DFT results

crystal, space group, functional, remark, energy of mixing from SnGeSTe and SnGeSeTe in the Pm structure [meV/atom]
Sn2Ge2SeSTe2, Pm, HSE06, doubtful: it includes the strain energy of another functional's geometry, 4.913